First-principles data

4H-SiC(000-1), with one H on each top C atom, after replacing 9.2 H per nm² by Cl, reaction H(surface) + HCl(g) → Cl(surface) + H2(g), 0.98 nm² cell by rev-vdW-DF2//r2SCAN+rVV10 (remark: r2SCAN+rVV10 missed its lab check on metals; a rebuilt layer, which a real surface needn't reach; on the hexagonally stacked one of this polytype's two terraces) -> mean reaction energy (from zero up to this coverage) 0.79 eV, mean reaction energy (from 6.1 per nm² up to this coverage) 0.76 eV
near-interfacial nitrogen vacancy in the Si3N4/GaN(1-100) system, 0.5 Å into GaN from interface 2, local environment 3 Ga + 1 Si by hybrid DFT (HSE06) (remark: one site in one model; this method missed its lab check) -> isotropic Ga-69 hyperfine coupling of the atom with the most spin (charge state 0) 814.1 MHz
cubic tantalum metal (Ta) (space group No. 229), randomly distributed substitutional Cu on Ta sites, 3.0 defects per 100 lattice sites, static lattice, directionally averaged by LDA + Kubo-Greenwood on PBEsol geometries -> residual resistivity 13.7 μΩ cm, residual resistivity per defect concentration 4.6 μΩ cm per % of sites
aluminium nitride (AlN), Ta at the Al position, charge -1, spin 3/2, about Cs symmetry, nucleus: N with 3 Al at 1.82 to 1.86 Å and 1 Ta at 2.08 Å, 2.08 Å from the atom with the most spin, mean of 2 alike by PBEsol on HSE06 geometries (remark: sensitive to the k-mesh) -> isotropic ¹⁴N hyperfine coupling a 2.59 MHz, axial ¹⁴N hyperfine coupling b (A∥ = a + 2b) -0.87 MHz, net spin on the atom (in its Voronoi cell) 0.146 electrons
orthorhombic silicon carbodiimide nitride (Si2CN4) (space group No. 41), Cu at the Si position by DD-RSH-CAM (remark: the carriers may be the host's own; a charge may not be stable; a further charge may be stable; this method missed its lab check) -> highest stable charge 3 e, lowest stable charge -3 e
β-Ga2O3(010) hydroxylated to 5.8 terminal OH and 5.8 bridging OH per nm², etch step *Ga + *OH + HF(g) + HF(g) → *Ga-F + HF(g) + H2O(g) (HF turning OH into H2O, with a second HF as the proton's relay), 1.37 nm² surface cell by r2SCAN+rVV10 (remark: the saddle covers only a later part of the step) -> change in the cell's outward dipole (at the transition state, from the surface before the step) -0.20 e Å
amorphous SiO2 surface carrying 4.1 × 10¹⁴ OH/cm², band of the Si-O stretch of OH bonded to Si (mixed with the bend of OH bonded to Si; motion of the slab's own bonds; the higher in wavenumber of 2 such; one mode per cell) at the reacting site before the step O-H* + Hf(NEtMe)4 → O-Hf(NEtMe)3* + HNEtMe, cell area 1.5 nm² by r2SCAN+rVV10 (remark: one small patch, and a learned potential made the glass) -> mean length of the stretching bonds 1.596 Å, Cartesian force constant between the bond's two atoms (along the bond) 32.1 eV/Å², share of the named motion in the band 46 %
interstitial H in amorphous In-Sn-Zn-O with an In:Sn:Zn atomic ratio of 3:1:2, q = -1, O–H group with O–In = 2.12, 2.26, 2.53 Å and H···O = 2.14 Å to the next O by DFT (r2SCAN) (remark: a learned potential made the glass; this method's wavenumbers just missed their lab check) -> harmonic O-H stretch wavenumber 3606 cm-1, O-H bond length 0.972 Å, Bader charge of H 0.57 e
amorphous In-Ga-Zn-O (In:Ga:Zn = 1:1:2), In atom (bonded to 6 O; 3.97 Å from the defect) at an O vacancy with one H 2.4 Å away (charge -1; as H on metal; the missing O was bonded to 1 In, 1 Ga and 2 Zn; the metals nearest to the vacant site are Zn at 1.5 Å, Zn at 1.6 Å, In at 2.0 Å, Ga at 3.0 Å and Ga at 3.6 Å) by LAK on r2SCAN geometries (remark: such values missed their lab check, which had only other elements; a learned potential made the glass; it may ionize in a larger cell; metals trap two of the electrons, and in HSE06 such forms are almost never as stable as charge +1; includes a lasting rearrangement of the glass) -> quadrupole coupling C_Q of ¹¹⁵In -250 MHz
hydroxylated monoclinic HfO2(001) surface bearing 7.6 bridging OH per nm², reaction O-H* + O-SiH2(NEt2)* → (O)2SiH2* + HNEt2 (later ligand exchange; following O-H* + SiH2(NEt2)2 → O-SiH2(NEt2)* + HNEt2; the grafted Si is bonded to one O of the surface), 1.06 nm² supercell by r2SCAN+rVV10 -> zero-point correction to the activation barrier 0.04 eV, zero-point correction to the reaction energy (to the separated products) 0.00 eV
amorphous In-Ga-Zn-O (In:Ga:Zn = 2:1:1), In atom (neighbours O at 2.09, 2.12, 2.18 and 2.24 Å; H at 2.09 Å; nearest metal Zn at 3.11 Å; 2.09 Å from the defect) at an O vacancy with one H 2.0 Å away (charge 0; as H on metal; the missing O was bonded to 2 In and 2 Zn; the metals nearest to the vacant site are In at 2.1 Å, In at 2.2 Å, Zn at 2.2 Å, Zn at 2.4 Å and Zn at 3.4 Å) by HSE06 on r2SCAN geometries (remark: not checked against measurements; a learned potential made the glass; it may ionize in a larger cell; this method's Ga and In couplings were 30 to 70% too small in two measured radicals; the isotropic part lacks core polarization; this form is never the stable one in HSE06) -> isotropic ¹¹⁵In hyperfine coupling 623 MHz, principal ¹¹⁵In hyperfine value (smallest in size) 590 MHz, principal ¹¹⁵In hyperfine value (middle in size) 594 MHz, principal ¹¹⁵In hyperfine value (largest in size) 686 MHz
monoclinic (P21/c) HfO2 with Sr on 3.12% of the cation sites and Ta on 6.25% of the cation sites, stress-free, one quasi-random Hf29Ta2SrO64 cell by hybrid DFT (HSE06) -> mean static permittivity (at fixed strain) 17.8, lowest principal static permittivity (at fixed strain) 14.7, middle principal static permittivity (at fixed strain) 18.4, highest principal static permittivity (at fixed strain) 20.2
O vacancy close to an interface in the HfO2:La/SiO2/Si(001) stack, 1.0 Å into the amorphous HfO2 from interface 2, the first interface of SiO2 with HfO2, total charge 0, reaction: the O vacancy + H2 → 2 H on its cations by hybrid DFT (HSE06) (remark: one path at one site in one model; not checked against measurements) -> forward barrier 0.50 eV, reverse barrier 1.09 eV, reaction energy (final less initial state) -0.59 eV
the third transition state in the aqueous cleavage of the Zr-O bond of Zr(OH)3-OZr(OH)3 (a cluster model of ZrO2) by H2O2 (keeping its O-O bond), 3 further explicit waters, etchant at 1 mol/L, a path on which the metal first binds the new group; at this point: Zr-O forms, Zr-O breaks and H transfer by ωB97M-V/SMD//B3LYP-D4 -> Zr-O Wiberg bond order (bond to the leaving group) 0.10, intrinsic atomic orbital charge on the central Zr 1.74 e, intrinsic atomic orbital charge on the leaving O -0.84 e, Zr-O Wiberg bond order (forming bond) 0.27
gallium(III) phosphide (GaP), P monovacancy next to As at the P position, at the energy minimum of the migration path by hybrid DFT (HSE06) (remark: a rival form or path lies close; not checked against measurements) -> lowest principal value of the elastic dipole (positive if it expands the crystal) (charge -1, Fermi level at the valence band top) -14.4 eV, middle principal value of the elastic dipole (positive if it expands the crystal) (charge -1, Fermi level at the valence band top) -14.2 eV, highest principal value of the elastic dipole (positive if it expands the crystal) (charge -1, Fermi level at the valence band top) 1.7 eV
a shorted capacitor of polar (Pca21) Hf0.5Zr0.5O2 (111) between Ru(0001) electrodes, 6 cation planes thick, ordered alloy, hcp Ru strained to fit the film, abrupt single-domain model, polarization counted from cubic fluorite, with Ta in place of the metal of the electrode's first plane at its top interface, polarized away from the top interface by PBEsol with a finer k-mesh on r2SCAN+rVV10 geometries (remark: the same calculation in HSE06 missed its lab check; an electrode reconstructed) -> electron barrier (interface that the polarization points away from) 1.04 eV, electron barrier (interface that the polarization points toward) 1.74 eV, hole barrier (interface that the polarization points away from) 2.97 eV, hole barrier (interface that the polarization points toward) 2.27 eV
Cl2 on hydroxylated bixbyite In2O3(111) with 3.4 bridging OH per nm², molecular adsorption, coverage 0.56 nm⁻² by RPBE-D3//r2SCAN+rVV10 (remark: not checked against measurements; partly dissociated, with a bond stretched by over 18%; a bond of the surface opens) -> adsorption energy (negative if bound) -0.63 eV
clean (110) surface of InP, C atom (bonded to 3 F and C; one of 2 alike) of intact adsorbed hexafluoroacetylacetone (enol), adsorbate coverage of 0.68 per nm² by HSE06 ΔSCF on r2SCAN+rVV10 geometries (remark: its lab check passed, but had no case like this; less sure, as electrons probably drifted into a level that the hole pulls down) -> core-level C 1s binding energy (from the vacuum level of the adsorbate-free surface, calibrated to one measured line) 296.89 eV
cubic tantalum monocarbide (TaC) (space group No. 225), vacancy-assisted K migration, Ta-substitutional, in a pair with V_Ta, rich limits at Δμ_i = 0 or zero vacancy formation energy, whichever is reached first, without other compounds by optB86b-vdW on r2SCAN geometries (remark: the same calculation in r2SCAN missed its lab check; diffusion in real samples may be far faster) -> activation energy of diffusion with equilibrium vacancies (Ta-rich) 8.55 eV, activation energy of diffusion with equilibrium vacancies (C-rich) 7.95 eV
the gas-phase addition OsO4 + HBr → OsO3(OH)Br by CCSD(T)//ωB97X-D3(BJ) (remark: not checked against measurements) -> reaction enthalpy at 298 K 41.4 kJ/mol
trisilicon tetranitride (Si3N4), silicon recoil atom, β-Si3N4 type, single 106 eV recoil event from a site 4-fold coordinated by N, 182-atom simulation cell at 0 K, initial velocity tilted ≈3° from [0001] and 31° from head-on with a bonded atom, Si lying 2.9 Å along the initial line of flight and 0.1 Å off it by RPBE on r2SCAN geometries (remark: not checked against measurements) -> potential energy over the perfect crystal's (at the trajectory's highest frame) 72.50 eV
Ta atom migration along the coincidence-matched Ir(111)/TiN(111) heterointerface with Ti-terminated TiN, 16:13 heterointerface supercell, azimuthal angle 13.9°, misfit strain of 0.8% and 0.8% accommodated in TiN by RPBE (remark: the same calculation in r2SCAN missed its lab check; an idealized interface; metastable, as the host can rebuild around the defect) -> activation energy including any defect formation (along [-101]) 3.60 eV, activation energy including any defect formation (along [1-21]) 3.60 eV, activation energy in the easiest direction minus the bulk's -0.52 eV, activation energy in the easiest direction minus the bulk's, plus the segregation energy -0.35 eV
a CuInP2S6-type monolayer of CuAlP2S6, relaxed from a polar start, dipole pointing up by HSE06 on r2SCAN+rVV10 geometries (remark: not checked against measurements; another form is lower than the polar one) -> theoretical band gap 3.38 eV
disilicon dinitride oxide (Si2N2O), oxygen recoil atom, sinoite phase, lattice parameters c < b < a, knock-on atom bound to 2 Si, supercell of 200 atoms at 0 K, launched with 15.7 eV in the [-0.15 1 0.99] direction, 64° from head-on toward a bonded neighbour, O atom 3.3 Å ahead and 0.7 Å off the launch line, single run by PBEsol on r2SCAN geometries (remark: not checked against measurements) -> potential energy over the perfect crystal's (at the trajectory's highest frame) 12.09 eV
substitutional F at the O site in low-density amorphous InGaZnO4 (ρ = 4.75 g/cm³), where the removed O had bonds to Ga (1.88 Å), Zn (2.01 Å) and In (2.26 and 2.45 Å) by DFT (r2SCAN) (remark: a learned potential made the glass; not checked against measurements; one site in one model; one of its charges may have a lower form; includes a lasting rearrangement of the glass) -> transition level below conduction band (+1/-1) -0.40 eV
gallium zinc oxide (amorphous, 5 Ga per 1 Zn), Ga atom (bonded to 4 O at 1.83 to 1.87 Å) (the 2nd highest in coupling of 3 such), undefected host, quenched structure no. 4 by LAK on r2SCAN geometries (remark: such values missed their lab check; a learned potential made the glass) -> quadrupole coupling C_Q of ⁷¹Ga 12.7 MHz
gas-phase dissociation GaMe2(hmds) → GaMe(hmds) + CH3, hmds: bis(trimethylsilyl)amido by ωB97M-V//ωB97X-D3(BJ) (remark: not checked against measurements) -> bond dissociation energy at 0 K 3.24 eV
H-covered Ge(001)-2×1, reaction H* + H* → H2(g) (recombinative desorption) at neighbouring atoms of two dimers in one row (Ge-H and Sn-H), 2.56 nm² surface cell by rev-vdW-DF2//r2SCAN+rVV10 (remark: r2SCAN+rVV10 missed its lab check on barriers) -> activation barrier 1.08 eV, reverse barrier (from the adsorbed products) 0.38 eV
amorphous In-Ga-Zn oxide (In:Ga:Zn = 5:1:3), O atom (bonded to 2 In and 1 Zn; 3.76 Å from the defect) at interstitial H (charge -1; as a hydroxyl; nearest metals In at 2.3 Å, Zn at 2.5 Å, In at 2.5 Å, In at 2.7 Å and Zn at 3.0 Å) by LAK on r2SCAN geometries (remark: such values missed their lab check; a learned potential made the glass; metals trap two of the electrons, and in HSE06 such forms are almost never as stable as charge +1; includes a lasting rearrangement of the glass) -> quadrupole coupling C_Q of ¹⁷O 3.83 MHz
MgO (space group Fm-3m), Na on Mg's site next to interstitial H, charge -1, spin 1/2, about C3v symmetry, nucleus: Mg with 6 O at 1.98 to 2.12 Å, 3.53 Å from the atom with the most spin, mean of 3 alike by r2SCAN on HSE06 geometries (remark: this charge is never the stable one; the isotropic part lacks core polarization) -> isotropic ²⁵Mg hyperfine coupling a -1.04 MHz, axial ²⁵Mg hyperfine coupling b (A∥ = a + 2b) -0.19 MHz
indium gallium oxide (amorphous, 1 In per 2 Ga), 16 O atoms (those within 4 Å of the defect) at an O vacancy holding one H (charge -1; as H on metal; the missing O was bonded to 1 In and 2 Ga; nearest metals Ga at 1.6 Å, In at 1.7 Å, Ga at 2.1 Å, Ga at 3.2 Å and Ga at 3.8 Å) by DFT (r2SCAN) (remark: not checked against measurements; a learned potential made the glass; metals trap two of the electrons, and in HSE06 such forms are almost never as stable as charge +1; without the cell's charged background, about 0.2 eV higher per unit of positive charge) -> mean initial-state O 1s binding-energy shift (relative to the same atoms without the defect) -0.16 eV
a-HfO2-coated a-InGa3Zn2O8, O atom (bonded to 3 Hf at 2.00 to 2.14 Å; 2.7 Å from the defect's centre; 5.0 Å into the amorphous HfO2 from the interface) at interstitial H (charge +1; 5.7 Å into the amorphous HfO2 from the interface) in a stack by HSE06 ΔSCF (remark: atoms' shifts narrowly missed their lab check; one small model of the interface; includes a wider rearrangement of the stack) -> core-level O 1s binding-energy shift (relative to the same atom without the defect) 0.41 eV